Calculated properties

chlorinated m-HfO<sub>2</sub>(-111) with Cl coverages of 2.3 nm⁻² terminal and 6.9 nm⁻² bridging, etch step *HfCl3 + HCl(g) → *HfCl3-Cl + H (on 1 O) (HCl splitting its H-Cl bond), surface area of 1.31 nm² per cell by transition-state theory on RPBE//r2SCAN+rVV10 (remark: not checked against measurements; includes the strain of a crowded layer) -> lg(r/s⁻¹) per free surface site at 25 °C, starting from the gas at a pressure of 1 Torr -30.2, lg(r/s⁻¹) per free surface site at 250 °C, starting from the gas at a pressure of 1 Torr -16.2, lg(r/s⁻¹) per free surface site at 600 °C, starting from the gas at a pressure of 1 Torr -8.7